Simulation summary

orthorhombic Ce3NiGe2 (Pnma) by DFT (r2SCAN) -> EFG Vzz (Ni) 8.15 ×10²¹ V/m², asymmetry parameter of the electric field gradient at Ni 0.29, Ni NQCC (absolute value) 31.9 MHz, highest NQR transition frequency for Ni 16.2 MHz
LaCu2Al2 (I4/mmm) by DFT (r2SCAN) -> EFG Vzz (La) 2.58 ×10²¹ V/m², asymmetry parameter of the electric field gradient at La 0.00, La NQCC (absolute value) 12.9 MHz, highest NQR transition frequency for La 2.76 MHz, EFG Vzz (Cu) 0.04 ×10²¹ V/m², asymmetry parameter of the electric field gradient at Cu 0.00
monoclinic C13H14BrNO (P2_1) by r2SCAN+rVV10 -> EFG Vzz (O) -13.8 ×10²¹ V/m², asymmetry parameter of the electric field gradient at O 0.25, O NQCC (absolute value) 8.54 MHz, highest NQR transition frequency for O 2.53 MHz, EFG Vzz (N) -7.69 ×10²¹ V/m², asymmetry parameter of the electric field gradient at N 0.13
monoclinic C7H5FO2 (P2_1/c) by r2SCAN+rVV10 -> EFG Vzz (F) 27.6 ×10²¹ V/m², asymmetry parameter of the electric field gradient at F 0.24
monoclinic Na2Pd2USe4 (C2/m) by DFT (r2SCAN) -> EFG Vzz (Na) -0.39 ×10²¹ V/m², asymmetry parameter of the electric field gradient at Na 0.08, Na NQCC (absolute value) 0.983 MHz, highest NQR transition frequency for Na 0.492 MHz
triclinic Mn2FeWO6 (P1) by r2SCAN+U -> EFG Vzz (Fe) 16.0 ×10²¹ V/m², asymmetry parameter of the electric field gradient at Fe 0.15, EFG Vzz (W) 9.27 ×10²¹ V/m², asymmetry parameter of the electric field gradient at W 0.51
orthorhombic perovskite SrRhO3 by DFT (r2SCAN) -> EFG Vzz (Sr) 4.77 ×10²¹ V/m², asymmetry parameter of the electric field gradient at Sr 0.85, Sr NQCC (absolute value) 35.2 MHz, highest NQR transition frequency for Sr 5.50 MHz, EFG Vzz (Rh) 5.61 ×10²¹ V/m², asymmetry parameter of the electric field gradient at Rh 0.31
monoclinic Cs2UBr4F2 (C2/m) by r2SCAN+U -> EFG Vzz (Cs) 3.40 ×10²¹ V/m², asymmetry parameter of the electric field gradient at Cs 0.20, Cs NQCC (absolute value) 0.282 MHz, highest NQR transition frequency for Cs 0.060 MHz, EFG Vzz (Br) 9.77 ×10²¹ V/m², asymmetry parameter of the electric field gradient at Br 0.69
tetragonal LaCu2SnSb (P4/nmm) by DFT (r2SCAN) -> EFG Vzz (La) 3.89 ×10²¹ V/m², asymmetry parameter of the electric field gradient at La 0.00, La NQCC (absolute value) 19.4 MHz, highest NQR transition frequency for La 4.15 MHz, EFG Vzz (Sn) -18.9 ×10²¹ V/m², asymmetry parameter of the electric field gradient at Sn 0.00
trigonal TlSrYCl6 (P-31c) by r2SCAN+rVV10 -> EFG Vzz (Y) 0.57 ×10²¹ V/m², asymmetry parameter of the electric field gradient at Y 0.00, EFG Vzz (Cl) -3.41 ×10²¹ V/m², asymmetry parameter of the electric field gradient at Cl 0.89, Cl NQCC (absolute value) 6.74 MHz, highest NQR transition frequency for Cl 3.79 MHz
orthorhombic ErCo(CN)6·4H2O (Cmcm) by r2SCAN+rVV10 -> EFG Vzz (Co) 0.33 ×10²¹ V/m², asymmetry parameter of the electric field gradient at Co 0.44, Co NQCC (absolute value) 3.31 MHz, highest NQR transition frequency for Co 0.695 MHz
triclinic MgGe4V8O16F8 (P1) by r2SCAN+U -> EFG Vzz (Mg) 1.29 ×10²¹ V/m², asymmetry parameter of the electric field gradient at Mg 0.46, Mg NQCC (absolute value) 6.19 MHz, highest NQR transition frequency for Mg 1.79 MHz
monoclinic Li2Ni3F8 (C2/m) by r2SCAN+U -> EFG Vzz (Li) 0.054 ×10²¹ V/m², asymmetry parameter of the electric field gradient at Li 0.31, Li NQCC (absolute value) 0.053 MHz, highest NQR transition frequency for Li 0.027 MHz
tetragonal VZnSn4 (P4/mcc) by DFT (r2SCAN) -> EFG Vzz (V) -4.59 ×10²¹ V/m², asymmetry parameter of the electric field gradient at V 0.00, V NQCC (absolute value) 5.77 MHz, highest NQR transition frequency for V 1.24 MHz, EFG Vzz (Zn) -0.42 ×10²¹ V/m², asymmetry parameter of the electric field gradient at Zn 0.00
monoclinic Zr4Ti2Ga3C3 (C2/c) by DFT (r2SCAN) -> EFG Vzz (Ti) 1.48 ×10²¹ V/m², asymmetry parameter of the electric field gradient at Ti 0.04, Ti NQCC (absolute value) 8.81 MHz, highest NQR transition frequency for Ti 1.89 MHz
trigonal K2NaRhCl6 (P-3m1) by r2SCAN+rVV10 -> EFG Vzz (K) 0.61 ×10²¹ V/m², asymmetry parameter of the electric field gradient at K 0.00, K NQCC (absolute value) 0.890 MHz, highest NQR transition frequency for K 0.445 MHz, EFG Vzz (Na) -0.52 ×10²¹ V/m², asymmetry parameter of the electric field gradient at Na 0.00